[PET-MAD-S 1.6 (machine-learned potential)] CuPt-ordered InGaSb2 (R3m), (11-20) surface, 6.7 Å film: surface energy = 0.50 J/m2